OH-terminated amorphous HfO2 (6.7 OH nm⁻²), reaction C6H11O* + H2 → C6H12O + H* at a full inhibitor layer of 3-hexyne (bound by hexyne + H* → C6H11*; 2.5 per nm²), 1.19 nm² cell | r2SCAN+rVV10 (remark: one patch of a glass that a learned potential made; the reference surface relaxed to a lower form) | length of the new H-Hf bond in the product 1.89 Å